Calculated properties

Q: What does PBEsol give for AlGa₂BN₄ [#156]?
A: The elastic constant C13 is 115.9 GPa, the elastic constant C33 is 483.4 GPa, the elastic constant C44 is 96.21 GPa, the Poisson's ratio (Hill average) is 0.342, the Vickers hardness (empirical estimate) is 11.40 GPa and the longitudinal speed of sound in a polycrystal is 7.984 km/s.

Task: estimate the PBEsol result for WHf₂Zr [#123] (remark: doubtful).
Answer: resistivity from phonons at 300 K (in the basal plane) 44.51 μΩ cm, resistivity from phonons at 300 K (along c) 92.28 μΩ cm, electron-phonon coupling constant λ 1.781 and electrons' mean free path at 300 K 1.379 nm

Q: What does MACE-MPA-0 (machine-learned potential) give for ZnMn₂Y [#160]?
A: The lowest optical phonon at the zone centre (negative if imaginary) is 120.5 cm⁻¹.

Task: estimate the LDA result for InV₄MgN₂ [#187].
Answer: density of states within about 0.2 eV of the Fermi level 0.759 states/eV per atom

Task: estimate the HSE06 result for NbWVC₃ [#44].
Answer: calculated band gap 0.00 eV

Task: estimate the LDA result for SnZn₄SiO₈ [#82] (remark: doubtful: it includes the strain energy of another functional's geometry).
Answer: energy of mixing from Zn2SiO4 and Zn2SnO4 in the I-42d structure 29.95 meV/atom

Task: estimate the r²SCAN+rVV10 result for CuCrTe₄ [#10] ((100) in-plane biaxial strain of -1.5%).
Answer: volume 25.6 Å³ per atom

Q: What does HSE06 give for BiLuSrBaO₆ [#216] (remark: doubtful: the cell and its end members may not have kept one structure)?
A: The energy of mixing from Ba2LuBiO6 and Sr2LuBiO6 in the Fm-3m structure is 2.202 meV/atom.